delta-HfN, at 10 GPa; CHGNet 0.3.0 (machine-learned potential); speed of sound (longitudinal, polycrystalline) 4.769 km s⁻¹; aggregate shear-wave velocity VS 1.874 km s⁻¹; elastic-constant Debye temperature TD 282.8 K [experiment: HfN (B1, Fm-3m) at ambient pressure: Debye temperature 421 K (calorimetric, computed per mole of metal atoms only, low-temperature specific heat)]
cubic Mg2Pb [Fm-3m]; SevenNet-0 (machine-learned potential); speed of sound (longitudinal, polycrystalline) 3.142 km s⁻¹; aggregate shear-wave velocity VS 1.631 km s⁻¹; elastic-constant Debye temperature TD 179.7 K [experiment: Debye temperature 244 K]
cubic Ga3N4Y [Pm-3m]; SevenNet-0 (machine-learned potential); speed of sound (longitudinal, polycrystalline) 7.249 km s⁻¹; aggregate shear-wave velocity VS 3.981 km s⁻¹; elastic-constant Debye temperature TD 586.7 K
cubic AuBe5 [F-43m]; BLYP (remark: doubtful); speed of sound (longitudinal, polycrystalline) 7.134 km s⁻¹; aggregate shear-wave velocity VS 4.229 km s⁻¹; elastic-constant Debye temperature TD 660.0 K
TiTaRu2 [Fm-3m]; MACE-MPA-0 (machine-learned potential); speed of sound (longitudinal, polycrystalline) 5.029 km s⁻¹; aggregate shear-wave velocity VS 2.227 km s⁻¹; elastic-constant Debye temperature TD 302.3 K
Al3Ag [Pm-3m], on the lattice of Pt3Ag; EAM (force field); speed of sound (longitudinal, polycrystalline) 6.011 km s⁻¹; aggregate shear-wave velocity VS 3.157 km s⁻¹; elastic-constant Debye temperature TD 425.6 K
cubic O3SrV [Pm-3m]; PET-OMat-S (machine-learned potential); speed of sound (longitudinal, polycrystalline) 7.109 km s⁻¹; aggregate shear-wave velocity VS 3.793 km s⁻¹; elastic-constant Debye temperature TD 551.8 K
cubic ScSi3 [Pm-3m]; DFT (PBE); speed of sound (longitudinal, polycrystalline) 6.673 km s⁻¹; aggregate shear-wave velocity VS 3.583 km s⁻¹; elastic-constant Debye temperature TD 476.8 K